Calculated properties

HSE06 hybrid DFT run on NaPtGaO4 in Imma, #74, temperature: 300 finished: lattice thermal conductivity along the c axis at 300 K (BTE, HSE06) = 19.64 W/mK
HSE06 hybrid DFT run on TlGaCl4 in Pnma finished: calculated E_gap = 5.48 eV
r2SCAN meta-GGA run on ThCu2Si2(103) surface in I4/mmm, #139 finished: γ_surf = 1.29 J/m^2
r2SCAN meta-GGA run on ZnInGeAs3 in C222, #21 finished: bulk modulus B = 64 GPa
r²SCAN+rVV10 run on Ca4InO5 in I4/m, #87 finished: net magnetic moment μ = 0.00 μB per atom
r2SCAN meta-GGA run on SrCu2O3 in Cmmm, #65 finished: density = 5.51 g/cc, energy above the convex hull of competing phases = 8 meV per atom, E_coh per atom = 4.56 eV/atom
r2SCAN meta-GGA run on Fe8Ni(301) surface in I4/mmm, #139 finished: work function φ = 4.85 eV
HSE06 hybrid DFT run on ZnTiF6 in R-3 finished: calculated minimum direct band gap = 6.58 eV
r2SCAN meta-GGA run on elpasolite K2LiInF6 finished: modulus of rigidity = 26 GPa, elastic modulus (E) = 67 GPa
r²SCAN, with independent particles run on Ti4Co25 in I-43m, #217 finished: film extinction coefficient at 193 nm = 1.93, n (film, λ = 193 nm) = 1.00, layer thickness d (OD = 3, λ = 193 nm) = 59 nm
r2SCAN meta-GGA run on Li4Sn in R-3m finished: resistivity ρ at 300 K = 39.7 micro-ohm cm
r2SCAN meta-GGA run on Cu2MgSiTe4 in I-42m, #121 finished: lattice contribution to the thermal conductivity along a at 300 K (Boltzmann transport, r2SCAN functional) = 6.61 W/mK, lattice thermal cond. κ_latt ∥ b (T = 300 K, r2SCAN, Boltzmann eq.) = 6.61 W/mK, phonon thermal conductivity along the c axis at 300 K from r2SCAN Boltzmann transport calculations = 5.23 W/mK, phonon mean free path at which the normalized cumulative κL reaches 0.5 (BTE with r2SCAN, T = 300 K) = 112.4 nm, directionally averaged lattice thermal conductivity κl at 300 K for a monoisotopic composition (Peierls–Boltzmann equation, r2SCAN) = 6.28 W/mK, relative weight of four-phonon processes in the scattering of heat-conducting phonons at 300 K (r2SCAN Boltzmann transport) = 17.0 %
r²SCAN+rVV10 run on SnTe5(11-1) surface in P2/m, #10 finished: γ_surf = 0.31 J/m^2
r²SCAN, from the Fermi surface run on SrPdP in P63/mmc finished: average plasma frequency ωp = 4.81 eV
derived from AMSET without the carriers' screening of phonons (r²SCAN's bands fitted to HSE06's, with spin-orbit coupling), and from the phonons' Boltzmann equation (r²SCAN+rVV10) run on Mg3HgTe4 in I-42m, #121, temperature: 300 finished: dimensionless figure of merit at 900 K, optimized over hole concentration, with the phonon thermal conductivity scaled from 300 K = 1.00
r2SCAN meta-GGA run on LuYO2(O2) in Cm, #8 finished: density = 7.22 g/cc, energy above the convex hull of competing phases = 15 meV per atom, E_coh per atom = 6.48 eV/atom
r2SCAN meta-GGA run on ZnMnFe4O8 in F-43m, #216 finished: net magnetic moment μ = 1.07 μB per atom; vs measured: Mn0.5Zn0.5Fe2O4 (alloy, spinel, Fd-3m): saturation moment per atom = 1 μB
r²SCAN+U run on LaCrSbO6 in Cc, #9 finished: enthalpy of formation = -2.47 eV/atom
r2SCAN meta-GGA run on BaCuSiTe3(10-2) surface in Pc, #7 finished: γ_surf = 0.33 J/m^2
r²SCAN with independent particles and HSE06's gap run on Ga2GeTe in I-42d, #122, gap: HSE06, wavelength: 589, thickness: 500 finished: spread in the absorption edge across light polarizations = 0.10 eV, optical absorption coefficient α at 589 nm = 6.21 per μm, photovoltaic efficiency limit for an absorber thickness of 500 nm = 29.6 %, high-frequency dielectric constant ε∞ in the independent-particle approximation = 12.15
r²SCANh, of the electrons alone, at long wavelengths run on hexagonal digallium trisulfide in P61, #169 finished: birefringence = 0.029, refr. index = 2.287; vs measured: Ga2S3 (β, monoclinic, Cc): size of the birefringence = 0.0239 (single crystal)
r²SCAN+rVV10 run on Cu2ZnSiTeSe3 in Cm, #8 finished: volume per atom = 22.1 Å³/atom
HSE06, on the structure from r²SCANh run on AlTa2O6 in Cmmm, #65 finished: ε∞ (HSE06) = 5.36
r²SCAN+rVV10 run on Zn2GeSe4(101) surface in I-42m, #121 finished: γ_surf = 0.46 J/m^2